With optB88-vdW//r2SCAN+rVV10, we obtain for the reaction O-H* + CoCp2 → O-Co(C5H5)* + CpH (CoCp2 = bis(cyclopentadienyl)cobalt) at a full inhibitor layer of acetic acid (bound by AcOH + OH* → C2H3O2* + H2O; 3.4 per nm²), less one molecule per cell, on a-SiO2 with an OH site density of 4.1 sites/nm² (surface cell area 1.45 nm²) (remark: not checked against measurements; its electronic state is in doubt; one patch of a glass that a learned potential made; the slab has a lower form) a ΔE_rxn (separated reactants → separated products) of 0.84 eV.
Calculations on the reaction cyclo[C(CH3)CHC(CH3)OSiO]* → SiOC(CH3)(CHC(CH3)(O))* on Rh(111) with RPBE//rev-vdW-DF2 (remark: not checked against measurements) yield a ΔE_r (each adsorbed species calculated separately) of 1.00 eV.
Calculations on RuO3* dissociation to RuO2* + O* on I/Ru(0001) with 5.9 I atoms/nm² (supercell area of 1.02 nm²) with r2SCAN+rVV10//rev-vdW-DF2 (remark: this method puts whole depositions too far uphill) yield a ΔE_r (each adsorbed species calculated separately) of -1.39 eV.
Calculations on the reaction Mo(acac)* + O* → Mo* + CH3C(O)2CHC(CH3)O* on Mo(110) (acac: acetylacetonate) with optB88-vdW//rev-vdW-DF2 (remark: this method puts whole depositions too far uphill) yield a ΔE_r (each adsorbed species calculated separately) of 1.17 eV.
Calculations on Br atom transfer from adsorbed SiBrI3 to the Si-terminated (112) surface of tetragonal WSi2, leaving SiI3* with r2SCAN+rVV10//rev-vdW-DF2 (remark: not checked against measurements; an adsorbate has partly split) yield a ΔE_r (each adsorbed species calculated separately) of -0.56 eV.